Calculated properties

formula  symmetry  case  method  valence band maximum below the vacuum level [eV]
As2B4PSb  R3m  (11-20) slab, 3.4 Å film  HSE06  5.93
BiGaO4  Cmmm  (0 1 0) slab, 10.1 Å film  PBEsol+D3(BJ)  7.58